DFT results

compound & system & method & remark & log10 of the pseudo-first-order rate constant in s⁻¹ per free site, from the gas at 1 Torr and 25 °C & log10 of the pseudo-first-order rate constant in s⁻¹ per free site, from the gas at 1 Torr and 250 °C & log10 of the pseudo-first-order rate constant in s⁻¹ per free site, from the gas at 1 Torr and 600 °C & log10 k (k in s⁻¹) at 25 °C, starting from the adsorbed state & log10 k (k in s⁻¹) at 250 °C, starting from the adsorbed state & log10 k (k in s⁻¹) at 600 °C, starting from the adsorbed state \\
\hline
adsorbate-free, SrO-terminated (001) slab of tetragonal SrTiO$_{3}$ & etch step CH2F2(g) → CH2F (on 1 O and 1 Sr) + F (on 2 Sr) (CH2F2 breaking its C-F bond), cell area 1.21 nm² & transition-state theory on rev-vdW-DF2//r2SCAN+rVV10 & not checked against measurements & -19.9 & -10.6 & -5.4 & -16.3 & -4.0 & 2.6 \\